formula	symmetry	system	method	result
AuCu3Sn4	P2/m, #10	biaxial ε∥ = +1.5%, (001) plane	WC	DOS within ~0.2 eV of EF 0.327 states/eV per atom
δ′-NbN	P63/mmc	+1.6% biaxial strain in the (0001) plane	DFT-r2SCAN	DOS within ~0.2 eV of EF 0.192 states/eV per atom; Fermi velocity averaged over the Fermi surface 4.665 10⁵ m/s; strain energy per atom 12.74 meV per atom; ⟨σ∥⟩ (tension positive) 11.58 GPa
Ti3PtSi4	Pm, #6	biaxial ε∥ = -1.6%, (001) plane	DFT-PBEsol	DOS within ~0.2 eV of EF 0.611 states/eV per atom; strain energy per atom 4.794 meV per atom; ⟨σ∥⟩ (tension positive) -3.199 GPa
Pb3C2Ge	P3m1, #156	-	WC	DOS within ~0.2 eV of EF 0.240 states/eV per atom
VTiCoSi2	I-4m2, #119	lattice fixed to that of ZrTiCoSi2	DFT-PBE	DOS within ~0.2 eV of EF 1.093 states/eV per atom; DOS spin polarization near EF 65.77 %; largest local spin magnetic moment μ_spin 1.919 μB
Ti3Hf2C2N3	I4/mmm	+0.8% biaxial strain in the (001) plane	LAK	DOS within ~0.2 eV of EF 0.351 states/eV per atom; strain energy per atom 2.249 meV per atom; ⟨σ∥⟩ (tension positive) 4.487 GPa
HfTi2MoN4	P3m1	at 6 GPa	vdW-DF-cx	DOS within ~0.2 eV of EF 0.548 states/eV per atom
VSeTe	P-6m2, #187	biaxial ε∥ = -2.4%, (0001) plane	rev-vdW-DF2	DOS within ~0.2 eV of EF 0.698 states/eV per atom; DOS spin polarization near EF -26.34 %; largest local spin magnetic moment μ_spin 0.799 μB; strain energy per atom 8.591 meV per atom; ⟨σ∥⟩ (tension positive) -2.596 GPa